Q: What does r2SCAN give for Mg₃RuO₆ [R3̄]?
A: The bulk modulus B is 143 GPa.

Q: What does HSE06 give for BaAuF₆ [C2/m]?
A: The calculated band gap is 2.53 eV.

Q: What does r2SCAN give for a (011)-oriented surface of LiMnP [Pnma]?
A: The surface energy σ is 0.67 J/m².

Task: estimate the r2SCAN result for HfAl₄GeSb [Amm2].
Answer: D_calc 5.41 g/cm^3, energy above the convex hull of competing phases 57 meV atom⁻¹, cohesive energy of the solid 4.15 eV atom⁻¹ and DOS(E_F) 0.20 per eV per atom